Computed values

NaSr₂NSe (P4/mmm) was studied in CAM-B3LYP, where its computed electronic band gap equals 3.68 eV. Within DD-r²SCANH, Sr₃BeN₂O (P4/mmm) is found to have a computed electronic band gap of 2.66 eV. Within PBEsol, Ti₂V₃C₄ (C2/m) (at a pressure of 12 GPa) is found to have a computed electronic band gap of 0.00 eV. In₃VO₄ (Imm2) was studied in HSE06, where its computed electronic band gap equals 1.78 eV. Within HSE06, LaSc₅O₉ (Cm) (-0.8% uniaxial strain parallel to [010]) is found to have a computed electronic band gap of 4.70 eV. Within MS-B86bl, Y₃GaSe₂ (Immm) ((001)-plane biaxial strain: +1%) is found to have a computed electronic band gap of 0.00 eV. Within HSE12, LiHfIrGe (F4̄3m) is found to have a computed electronic band gap of 2.29 eV. BiSeO (I4/mmm) (+2% uniaxial strain parallel to [001]) was studied in BLYP, where its computed electronic band gap equals 0.49 eV.